DFT results

With DFT-r2SCAN, we obtain for Sr2CaSSe2 in C2/c a static dielectric constant ε_0 of 11.3.
With DFT-r2SCAN, we obtain for KInS in P21/m (+1% biaxial strain in the (001) plane) a static dielectric constant ε_0 of 13.0.
With DFT-r2SCAN, we obtain for Cd3SeTe3Zn in Pmm2, orthorhombic (remark: doubtful) a static dielectric constant ε_0 of 10.9.
With DFT-r2SCAN, we obtain for anatase TiO2 in I41/amd (+1.5% uniaxial strain along [100]) a static dielectric constant ε_0 of 54.6. In experiments on unstrained TiO2 (anatase, I41/amd), the static permittivity is 31 (average over directions).
With DFT-r2SCAN, we obtain for AsMgSbSr2 in Cmc21, orthorhombic a static dielectric constant ε_0 of 14.1.
With DFT-r2SCAN, we obtain for C4HfSi2Ti in P3m1, trigonal a static dielectric constant ε_0 of 16.4.
Calculations on Ag2InBS4 in I-4 with DFT-r2SCAN yield a static dielectric constant ε_0 of 9.9.
With DFT-PBEsol, we obtain for Cu2LiS2Se2V in P2, monoclinic (remark: doubtful) a static dielectric constant ε_0 of 7.0.